Calculated properties

## SiSn (#186)
SevenNet-l3i5 (machine-learned potential) results
G_Hill: 26.45 GPa
E_Hill: 67.47 GPa
elastic stiffness constant C11: 84.90 GPa
elastic stiffness constant C12: 31.75 GPa
elastic stiffness constant C13: 29.84 GPa
elastic stiffness constant C33: 98.25 GPa

## Ag₅FeGe₂O₈ (#5)
PBE+U results
largest local spin magnetic moment μ_spin: 4.230 Bohr magnetons